Computed values

## rhombohedral Mg2Sr2Ba3 [R-3m]
r²SCAN results
C11: 25.7 GPa
C12: 8.0 GPa
C13: 5.4 GPa
C33: 27.6 GPa
C44: 6.0 GPa
C14: 2.6 GPa

## triclinic Co2As2O5 [P-1]
r2SCAN+U results
C45: -5.8 GPa
C46: -2.0 GPa
C56: -6.4 GPa

## orthorhombic Fe2RbS3 [Cmcm]
r²SCAN results
C44: 7.3 GPa
C55: 16.6 GPa
C66: 8.7 GPa

## AgAlTe2 [Pmn21]
r2SCAN+rVV10 results
C44: 21.7 GPa
C55: 19.9 GPa
C66: 9.3 GPa

## Sc2V4O9 [P2/c]
r2SCAN+U results
C11: 341 GPa
C12: 162 GPa
C13: 146 GPa
C22: 328 GPa
C23: 140 GPa
C33: 306 GPa

## BaTaSe3 [P63/mmc]
r2SCAN+rVV10 results
C11: 85.5 GPa
C12: 36.2 GPa
C13: 24.0 GPa
C33: 141 GPa
C44: 1.7 GPa

## monoclinic MnZn3F8 [Cm]
r2SCAN+U results
C44: 9.2 GPa
C55: 9.2 GPa
C66: 12.6 GPa
C15: 12.3 GPa
C25: 7.2 GPa
C35: 15.0 GPa

## HfSiSe [P4/nmm]
r²SCAN results
C11: 240 GPa
C12: 55.8 GPa
C13: 33.1 GPa
C33: 19.7 GPa
C44: 44.4 GPa
C66: 105 GPa

## orthorhombic RhNi5Fe6 [Cmmm]
r²SCAN results
C11: 233 GPa
C12: 172 GPa
C13: 168 GPa
C22: 228 GPa
C23: 167 GPa
C33: 292 GPa

## orthorhombic GaV3N [Cmcm]
r²SCAN results
C44: 60.1 GPa
C55: 115 GPa
C66: 155 GPa

## monoclinic Y6Ge3AsS2 [C2/m]
r²SCAN results
C46: -21.1 GPa

## HfSe3 [P21/m]
r2SCAN+rVV10 results
C46: 0.5 GPa